Simulation summary

compound; space group; case; observed; functional; remark; result
Mo₃V; Immm; -; -; mBEEF; -; volume per atom 15 A^3/atom
CoRu₂; P6̄2m; -; -; r2SCAN+rVV10; -; volume per atom 12 A^3/atom
AgZrMg₄; P4/mmm; -; -; PET-MAD-S 1.6 (machine-learned potential); -; E_f -0.1 eV atom⁻¹
Sn₂ZrHfS₈; C2/m; -; -; HSE06+D3(BJ); -; calculated electronic band gap 0.6 eV
AlNa₂I₃; Immm; -; -; DFT (LDA); -; E_f -1.1 eV atom⁻¹
Mg₂SiO₄; P3̄m1; ε_[11̄00] = -2.4%, uniaxial; unstrained Mg2SiO4 (forsterite, Pnma): band gap = 8.8 eV; DFT-PBEsol; -; calculated Eg^dir 4.729 eV
Au2AgIn; I-4m2; -; -; hybrid DFT (HSE06); -; calculated electronic band gap 0.0 eV
Ga₄Te₃Se; P3m1; [0001]–[112̄0] shear strain: +0.75%; -; HISS+SOC; -; calculated Eg^dir 1.243 eV
B₅N₃As₂; Imm2; -; -; PBEsol+SOC; -; volume per atom 9 A^3/atom
AlGaAsSb; Pmc2₁; (100)-plane biaxial strain: -0.5%; -; hybrid DFT (HSE06); -; volume per atom 26 A^3/atom
MgLi₂I₄; C2/m; -; -; DFT (r2SCAN); -; volume per atom 33 A^3/atom
La₂S₂Se; Immm; -; -; DFT-PBEsol; -; "aggregate shear-wave velocity VS 1.845 km s⁻¹; Debye temperature from elastic constants 194.6 K"
AlGa₃N₂P₂; P3m1; constrained to the Ga₃AlN₂As₂ lattice; -; hybrid DFT (HSE06); -; mean density of states in a window of roughly ±0.2 eV centred on EF 0.037 states/eV per atom
pyrite-type ZnO₂; -; (110)-plane biaxial strain: +0.5%; -; PBEsol+D3; -; "total energy per atom referenced to zero strain 0.458 meV atom⁻¹; avg. in-plane stress (+ = tension) 1.534 GPa"
GaCoZnSc; F4̄3m; -; -; LAK; -; "mean density of states in a window of roughly ±0.2 eV centred on EF 0.796 states/eV per atom; average Fermi velocity 3.149 10⁵ m/s"
InTi₄MgN₂; P6̄m2; -; -; DFT (r2SCAN); -; "phonon-induced electrical resistivity parallel to the basal plane at 300 K 57.53 μΩ-cm; phonon-limited electrical resistivity ρc at 300 K 113.8 μΩ-cm; electron-phonon coupling constant λ 0.413; electron MFP at 300 K 4.265 nm"
RhMnTiSi; F4̄3m; -; -; DFT (r2SCAN); -; E_f -0.7 eV atom⁻¹
Mo3Rh; Fm-3m; -; -; hybrid DFT (HSE06); without LO-TO splitting; ω_max(Γ) 191 cm-1
Sr₂Rb₂AsSb; P4mm; -; -; DFT (r2SCAN); -; calculated electronic band gap 1.4 eV
PdSrO₃; C2/m; (010)-plane biaxial strain: +2%; -; DFT-PBEsol; without LO-TO splitting; ω_max(Γ) 603 cm-1
InCoIrLu; F4̄3m; -; -; DFT-PBEsol; -; "mean density of states in a window of roughly ±0.2 eV centred on EF 0.424 states/eV per atom; average Fermi velocity 3.052 10⁵ m/s; Voigt–Reuss–Hill shear modulus 68.12 GPa; Young's modulus (Voigt–Reuss–Hill average) 178.9 GPa; elastic stiffness coefficient c11 221.1 GPa; elastic stiffness coefficient c12 128.8 GPa"
GaAlInP₂Sb; Cm; -; -; OFR2; doubtful: it includes the strain energy of another functional's geometry; E_f -0.3 eV atom⁻¹
RbK2CuSe2; I4/mmm; -; -; PBEsol+D3; -; volume per atom 36 A^3/atom
V₂HfC₃; P3̄m1; -; -; DFT-PBEsol; -; "mean density of states in a window of roughly ±0.2 eV centred on EF 0.389 states/eV per atom; Voigt–Reuss–Hill shear modulus 209.3 GPa; Young's modulus (Voigt–Reuss–Hill average) 507.1 GPa; elastic stiffness coefficient c11 552.0 GPa; elastic stiffness coefficient c12 159.0 GPa; elastic stiffness coefficient c13 164.7 GPa"